{"formula": "orthorhombic CuHgSi2O6", "sg": "Imma", "xc": "r2SCAN", "remark": "the magnetic order is undecided", "net magnetic moment [μB/atom]": 0.1}
{"formula": "tetragonal Ta5NiGa2", "sg": "I4/mcm", "xc": "r2SCAN", "net magnetic moment [μB/atom]": 0.0}
{"formula": "B33 ZrNi", "sg": "Cmcm", "xc": "r2SCAN", "net magnetic moment [μB/atom]": 0.0}
{"formula": "orthorhombic MgPtPb", "sg": "Pnma", "xc": "r2SCAN", "net magnetic moment [μB/atom]": 0.0}